Calculated properties

* PtF6 + CH3 → PtF5 + CH3F (abstraction, gas phase): ωB97M-V//ωB97X-D3(BJ) (remark: this method missed its lab check on transition metals' reaction enthalpies; strong spin-orbit coupling is left out) ΔH_r(T = 298 K) -294.5 kJ/mol, reaction Gibbs energy Δ_rG at 100 °C and 1 bar -305.0 kJ/mol, reaction Gibbs energy Δ_rG at 200 °C and 1 bar -307.0 kJ/mol, reaction Gibbs energy Δ_rG at 300 °C and 1 bar -308.6 kJ/mol, reaction Gibbs energy Δ_rG at 400 °C and 1 bar -310.0 kJ/mol
* gas-phase reaction SbH2(SMe) → SbH + MeSH: PBE0-D3(BJ) (remark: not checked against measurements) 298 K reaction enthalpy 137.1 kJ/mol, reaction entropy change at 298 K, 1 bar 140 J/(mol K)
* gas-phase reaction Al(N(CH3)2)2(MeCp) → Al(cyclo[C(CH2)CHCHCHCH])(N(CH3)2) + HN(CH3)2: RPBE//PBE0-D3(BJ) (remark: not checked against measurements) ΔH_r(T = 298 K) 152.6 kJ/mol
* ligand-exchange pathway from ScCl3 + Zn(C2H5)2 to Sc(C2H5)Cl2 + Zn(C2H5)Cl in the gas phase: CCSD(T)//ωB97X-D3(BJ) (remark: not checked against measurements) ΔH_r(T = 298 K) 39.1 kJ/mol
* the gas-phase oxygen transfer Co(CO)3 + N2O → CoO(CO)3 + N2: PW6B95-D3(BJ)//ωB97X-D3(BJ) (remark: the same calculation in ωB97M-V missed its lab check on transition metals' reaction enthalpies) ΔH_r(T = 298 K) -85.2 kJ/mol
* gas-phase reaction WOCl4 + H2O2 → WO(OOH)Cl3 + HCl: r2SCAN-D4//ωB97X-D3(BJ) (remark: the same calculation in ωB97M-V missed its lab check on transition metals' reaction enthalpies) ΔH_r(T = 298 K) -21.7 kJ/mol
* gas-phase reaction WOCl4 + N2H4 → WO(NH2NH)Cl3 + HCl: r2SCAN-D4//ωB97X-D3(BJ) (remark: the same calculation in ωB97M-V missed its lab check on transition metals' reaction enthalpies) ΔH_r(T = 298 K) -26.0 kJ/mol
* gas-phase reaction Rh(acac)(cod) + H2 → RhH(cod) + Hacac, acac: acetylacetonato, cod: 1,5-cyclooctadiene: ωB97M-V//PBE0-D3(BJ) (remark: not checked against measurements) 298 K reaction enthalpy 176.0 kJ/mol, Gibbs free energy change of the reaction at 298 K and 1 bar 149 kJ/mol, Gibbs free energy change of the reaction at 500 K and 1 bar 129 kJ/mol, Gibbs free energy change of the reaction at 700 K and 1 bar 111 kJ/mol